Calculated properties

optB88-vdW gives a neutral Ca monovacancy in CaY2Pd in No. 123 (32-atom supercell, referenced to the pure elements) (remark: doubtful: it includes the strain energy of another functional's geometry) a defect formation energy of 1.11 eV.
DFT (r2SCAN) gives a neutral S vacancy (6-fold site) in Nb6SnS8 in P-3 (30-atom cell, from the pure elements) a defect formation energy of 3.37 eV.
DFT-PBEsol predicts that a neutral Sr monovacancy (next to 4 As, 2 P and 8 Pd) in Sr2Pd3AsP2 in No. 71 (32-atom supercell, referenced to the pure elements) has a defect formation energy of 3.97 eV.
DFT (r2SCAN) predicts that a neutral Al monovacancy (site 1 of 3) in Ag3ZnAl6 in No. 164 (40-atom supercell, referenced to the pure elements) has a defect formation energy of 0.96 eV.